{"compound": "ordered ZnSi0.25Ge0.75N2", "space_group": "P1, #1", "system": "+2.4% uniaxial deformation along [010], cell otherwise fixed", "method": "PET-OMAD-S (machine-learned potential)", "strain energy [meV atom⁻¹]": 4.889, "σ_uniaxial (tensile > 0) [GPa]": 5.498}